DFT results

Compound & Symmetry & System & Theory & Remark & Calculated band gap [eV] \\
\hline
trigonal W2MoVTe8 & P3m1 & - & mBEEF & doubtful: the gap is so narrow that the bands may be crossed or inverted & 0.11 \\
monoclinic CoPtSe4 & P2/m & - & HSEsol & - & 0.00 \\
monoclinic Ta2Nb2Ru5Co & Cm & ordered, space group Cm, 80% unlike pairs & HSE06 & - & 0.00 \\
tetragonal Pd2Ni & I4/mmm & without spin polarization & HSE03 & - & 0.00 \\
Hf5SnSi2 & I4/mcm & - & r²SCAN & - & 0.00 \\
tetragonal AlHf2NbO8 & I-4m2 & (001) plane strained biaxially by -2.4% & DD-RSH-CAM & - & 5.14 \\
tetragonal Cu5SnPb & P4/mmm & - & TM & - & 0.00 \\
WReSeS3 & - & sheet, +1% uniaxial strain along a shortest lattice vector & GGA-PBEsol & - & 0.00 \\
Bi12HfO20 & I23 & +3.6% biaxial strain in the (001) plane & GGA-PBEsol & - & 2.16 \\
Ta2NbSiC4 & P3m1 & - & WC & - & 0.00 \\
hexagonal BaLiBi & P6_3/mmc & +5.4% [0001]/[1-100] shear strain & HSE06 & - & 1.07 \\
orthorhombic TiZr2C2 & Immm & under biaxial strain of +3% in the (001) plane, other dimensions fixed & HSE06 & - & 0.00 \\